Simulation summary

Ba3BiN (Pm-3m)
functional: r2SCAN+rVV10
crystal density: 6.30 g/cm³
decomposition energy ΔEd (compound minus competing phases): 62 meV/atom
cohesive energy: 3.83 eV atom⁻¹

Rb2ThH6 (P-62m)
functional: DFT (r2SCAN)
crystal density: 4.34 g/cm³
decomposition energy ΔEd (compound minus competing phases): -3 meV/atom
cohesive energy: 2.80 eV atom⁻¹

rhombohedral LaOF (R-3m)
functional: DFT (r2SCAN)
crystal density: 6.05 g/cm³
decomposition energy ΔEd (compound minus competing phases): -58 meV/atom
cohesive energy: 6.70 eV atom⁻¹
lab value: LaOF (phase not stated): density = 6.02 g/cm³

AgAl5S8 (F-43m)
functional: DFT (r2SCAN)
crystal density: 3.20 g/cm³
decomposition energy ΔEd (compound minus competing phases): 27 meV/atom
cohesive energy: 4.30 eV atom⁻¹
lab value: Ag0.5Al2.5S4 (alloy, spinel, Fd-3m): density = 3.26 g/cm³ (X-ray density)